Computed values

crystal	space group	theory	result
BaRhIn₃	Cmmm	DFT (r2SCAN)	Ba 5d PDOS at EF (states/eV/Ba atom) 0.36; Rh 4d PDOS at EF (states/eV/Rh atom) 0.52; In 5s PDOS at EF (states/eV/In atom) 0.043; In 5p PDOS at EF (states/eV/In atom) 0.35
Th₄GeAsS₂	P2/m	r2SCAN+rVV10	S 3p PDOS at EF (states/eV/S atom) 0.058